Task: estimate the LDA result for a (110) slab of FeSc2Mg (space group P4/mmm) (film thickness 11.0 Å).
Answer: work function Φ 3.88 eV

Task: estimate the PBEsol+DMFT result for Al4Cu2Fe (space group R-3m).
Answer: maximum long-time d-shell magnetic moment in the paramagnetic phase 0.394 μB, largest equal-time local magnetic moment of any d shell 1.661 μB and mass enhancement m*/m 1.363